Computed values

LiMgAlF6 (space group P312), temperature: 300 by Boltzmann equation in PET-MAD, on a structure that the potential relaxed and DFT didn't → mean LTC at 300 K (phonon Boltzmann equation, machine-learned force field) 8.16 W/(m·K), κ_L along the highest-κ_L direction (BTE, MLIP, 300 K) 8.40 W/(m·K), phonon thermal conductivity κ_ph in the direction where it is lowest, from the Boltzmann equation with an ML potential at 300 K 8.04 W/(m·K), max-to-min anisotropy ratio of the phonon thermal conductivity at 300 K from BTE calculations with a machine-learned force field 1.04, average lattice thermal conductivity without isotope scattering at 300 K from the Boltzmann transport equation with a machine-learned interatomic potential 8.21 W/(m·K), MLIP-predicted mean relative line width of the phonon modes at 300 K from the Peierls-Boltzmann equation 1.70 %
SmCu3FeHfTi2O12 (space group P-1), temperature: 300 by Boltzmann equation in PET-OMat, on a structure that the potential relaxed and DFT didn't → mean LTC at 300 K (phonon Boltzmann equation, machine-learned force field) 2.28 W/(m·K), κ_L along the highest-κ_L direction (BTE, MLIP, 300 K) 2.79 W/(m·K), phonon thermal conductivity κ_ph in the direction where it is lowest, from the Boltzmann equation with an ML potential at 300 K 1.95 W/(m·K), max-to-min anisotropy ratio of the phonon thermal conductivity at 300 K from BTE calculations with a machine-learned force field 1.43, average lattice thermal conductivity without isotope scattering at 300 K from the Boltzmann transport equation with a machine-learned interatomic potential 2.29 W/(m·K), MLIP-predicted mean relative line width of the phonon modes at 300 K from the Peierls-Boltzmann equation 5.55 %